DFT results

5-fold site on the GaF3(01-12) surface, reaction Ga* + 3 F* + 3 SiI4(g) → Ga vacancy + GaI3(g) + 3 SiFI3(g) at a top Ga atom (originally bonded to 5 F), in-plane supercell area: 2.01 nm2 | HSE06-D3(BJ)//r²SCAN+rVV10 (remark: r2SCAN+rVV10 missed its lab check on which materials etch) | overall energy of reaction per atom etched 1.06 eV
(10-14) surface of CoCl2, reaction Co* + 2 Cl* + 2 PEt3(g) → Co vacancy + CoCl2(PEt3)2(g) at a top Co atom (originally bonded to 5 Cl), in-plane supercell area: 1.49 nm2 | HSE06-D3(BJ)//r²SCAN+rVV10 (remark: not checked against measurements; another spin state is close in energy) | overall energy of reaction per atom etched -0.03 eV
bare bixbyite In2O3(111), reaction In* + 3 HCl(g) + CH3CN(g) → In vacancy holding 3 H + InCl3(CH3CN)(g) at a top In atom (originally bonded to 5 O), 1.78 nm² cell | RPBE//r²SCAN+rVV10 (remark: not checked against measurements; the last uptake includes an O atom's return to its site) | overall energy of reaction per atom etched -2.15 eV
periodic bulk crystal of AlF3 (space group R-3c), etch reaction AlF3(s) + 2 C2H6(g) → AlF(C2H5)2(g) + 2 HF(g) | rev-vdW-DF2//r²SCAN+rVV10 (remark: only r2SCAN+rVV10 has a lab check's verdict) | overall energy of reaction per atom etched 6.64 eV
sixfold-coordinated site on ScF3(100), reaction Sc* + 3 F* + 3 Sn(acac)2(g) → Sc vacancy + Sc(acac)3(g) + 3 SnF(acac)(g) at a top Sc atom (originally bonded to 6 F), in-plane supercell area: 1.62 nm2 | r²SCAN+rVV10 (remark: this method missed its lab check on which materials etch; includes a rearrangement of the surface; the vacancy's form may be peculiar to r2SCAN+rVV10) | overall energy of reaction per atom etched 2.61 eV
amorphous HfF4, reaction Hf* + 4 F* + 3 SiH4(g) → Hf vacancy + HfH3F(g) + 3 SiH3F(g) at a top Hf atom (originally bonded to 6 F), 1.39 nm² cell | rev-vdW-DF2//r²SCAN+rVV10 (remark: r2SCAN+rVV10 missed its lab check on which materials etch; one site of one small amorphous model) | overall energy of reaction per atom etched 5.75 eV
fluorinated monoclinic ZrO2(-111), with 18.0 F per nm², reaction Zr* + 4 F* + 4 Hhfac(g) → Zr vacancy + Zr(hfac)4(g) + 4 HF(g) at a top Zr atom (originally bonded to already come out onto the surface, 6.4 Å from its site, and has 6 F), in a rebuilt form of the surface, 1.33 nm² cell | HSE06-D3(BJ)//r²SCAN+rVV10 (remark: r2SCAN+rVV10 missed its lab check on which materials etch; the surface has many rebuilt forms, and lower ones may exist; the surface is metastable, as it has a lower form) | overall energy of reaction per atom etched 2.05 eV
am-Al2O3 with 7.2 F per nm² of surface, reaction Al* + 3 F* + 3 CH3OH(g) → Al vacancy + Al(OCH3)3(g) + 3 HF(g) at a top Al atom (originally bonded to 2 O and 2 F), in-plane supercell area: 1.11 nm2 | HSE06-D3(BJ)//r²SCAN+rVV10 (remark: r2SCAN+rVV10 missed its lab check on which materials etch; one patch of a glass that a learned potential made; the surface is metastable, as it has a lower form) | overall energy of reaction per atom etched 4.68 eV
beta-ZrF4 (100), reaction Zr* + 4 F* + 4 SiH4(g) → Zr vacancy + ZrH4(g) + 4 SiH3F(g) at a top Zr atom (originally bonded to 6 F), in-plane supercell area: 1.54 nm2 | rev-vdW-DF2//r²SCAN+rVV10 (remark: r2SCAN+rVV10 missed its lab check on which materials etch) | overall energy of reaction per atom etched 7.72 eV
fluorinated β-Ga2O3(010) with 11.6 F/nm², reaction Ga* + 3 F* + SiI4(g) → Ga vacancy + GaF2I(g) + SiFI3(g) at a top Ga atom (originally bonded to 3 F and 2 O), in-plane supercell area: 1.37 nm2 | HSE06-D3(BJ)//r²SCAN+rVV10 (remark: r2SCAN+rVV10 missed its lab check on which materials etch; the surface is metastable, as it has a lower form) | overall energy of reaction per atom etched 3.26 eV
(110) surface of MgF2, reaction Mg* + 2 F* + CO(g) → Mg vacancy + MgF2(CO)(g) at a top Mg atom (originally bonded to 5 F), in-plane supercell area: 1.58 nm2 | r²SCAN+rVV10 (remark: not checked against measurements) | overall energy of reaction per atom etched 5.72 eV
periodic bulk crystal of LaF3 (space group P-3c1), etch reaction LaF3(s) + H(Me2amd)(g) → LaF2(Me2amd)(g) + HF(g) (Me2amd = N,N'-dimethylacetamidinate) | r²SCAN+rVV10 | overall energy of reaction per atom etched 4.97 eV
periodic bulk crystal of NiCl2 (space group R-3m), etch reaction NiCl2(s) + 2 H(Me2amd)(g) → Ni(Me2amd)2(g) + 2 HCl(g) (Me2amd = N,N'-dimethylacetamidinate) | RPBE//r²SCAN+rVV10 (remark: only r2SCAN+rVV10 has a lab check's verdict) | overall energy of reaction per atom etched 1.41 eV
bulk LaCl3 (space group P63/m), etch reaction LaCl3(s) + 2 Hacac(g) → LaCl(acac)2(g) + 2 HCl(g) | RPBE//r²SCAN+rVV10 (remark: only r2SCAN+rVV10 has a lab check's verdict) | overall energy of reaction per atom etched 0.97 eV
(110) surface of ZnF2, reaction Zn* + 2 F* + TMEDA(g) → Zn vacancy + ZnF2(TMEDA)(g) (TMEDA = tetramethylethylenediamine) at a top Zn atom (originally bonded to 5 F), in-plane supercell area: 1.65 nm2 | rev-vdW-DF2//r²SCAN+rVV10 (remark: not checked against measurements) | overall energy of reaction per atom etched 1.46 eV
periodic bulk crystal of InF3 (space group R-3c), etch reaction InF3(s) + pyridine(g) → InF3(py)(g) (py = pyridine) | ωB97M-V//r²SCAN+rVV10 (remark: only r2SCAN+rVV10 has a lab check's verdict) | overall energy of reaction per atom etched 1.86 eV